At the PBEsol+DMFT at 600 K with a fixed double counting level, Pt₄Co₅Lu (I4/mmm, no. 139) (double counting: fixed, kelvin: 600) shows a magnetic ions' share of the states at the poorer edge of the gap by DMFT, taken as 0 if there is no gap or a wide band sets it of 0.0 % and a mean lasting moment of the Co atoms by DMFT of 1.3 μB.
According to r2SCAN, NiNbP₂ (Pnma, no. 62) has a density of 6.46 g/cm³, a cohesive energy of 5.27 eV/atom and a states at Fermi level of 0.31 per eV per atom. When it is measured, the density is 6.25 g/cm³ (orthorhombic, directly measured density).